Crystal, System, Functional, Remark, "Highest overall barrier between any state and a later state, with the desorption step counted [eV]"
amorphous HfO₂ (6.7 F nm⁻²), "ligand transfer F* + In(CH3)3 → CH3* + InF(CH3)2, which hands CH3 to a top Hf atom (originally bonded to 5 F and 1 O), 1.19 nm² supercell", RPBE//r²SCAN+rVV10, "r2SCAN+rVV10 missed its lab check on barriers; a higher saddle may lie on the way; a lower path may exist; one patch of a glass that a learned potential made; the barrier may be largely the molecule's release from another site; the ligand ends on another atom; the surface is metastable, as it has a lower form", 1.35
amorphous SiO2 with 4.1 OH per nm², "etch step (*O)2SiF(OH) + HF(g) + HF(g) → (*O)SiF2(OH) + *OH + HF(g) (HF breaking the Si-O back bond, with a second HF as the proton's relay), at a site where one Si atom starts bonded to F at 1.59, O at 1.59, O at 1.61, O at 1.63 Å, 1.45 nm² cell", RPBE//r²SCAN+rVV10, "r2SCAN+rVV10 missed its lab check on barriers; a better way to the gas may need less; one patch of a glass that a learned potential made; one site of one small amorphous model; the reference surface relaxed to a lower form; the surface is metastable, as it has a lower form", 1.05